harmonic transition-state theory on r2SCAN+rVV10//rev-vdW-DF2 run on reaction Ir(MeCp)(cod)* + O* → Ir(cyclo[C(CH2)CHCHCHCH])(cod)* + OH* on Ir(111) precovered with 7.4 O per nm², 1.61 nm² cell, cod: 1,5-cyclooctadiene (remark: the same calculation in rev-vdW-DF2 missed its lab check on clean surfaces' barriers; includes a transfer of charge that depends on the cell, and is probably overstated; the barrier may be too high, as the path starts above the reactants' lowest state; may be too fast, as any rise to the separated fragments isn't counted) finished: log10 of the forward rate constant in s⁻¹ (200 °C, per site at unit coverages) = 0.7, log10 of the forward rate constant in s⁻¹ (300 °C, per site at unit coverages) = 2.8, log10 of the forward rate constant in s⁻¹ (400 °C, per site at unit coverages) = 4.3
harmonic transition-state theory on r2SCAN+rVV10//rev-vdW-DF2 run on CH3* → CH2* + H* on CH3-precovered Ru(10-15) (7.4 CH3/nm²), A = 1.35 nm² (remark: the same calculation in rev-vdW-DF2 missed its lab check on clean surfaces' barriers) finished: log10 of the forward rate constant in s⁻¹ (200 °C) = 9.6, log10 of the forward rate constant in s⁻¹ (300 °C) = 10.2, log10 of the forward rate constant in s⁻¹ (400 °C) = 10.6, log10 of the backward rate constant in s⁻¹ (300 °C, per site at unit coverages) = 6.8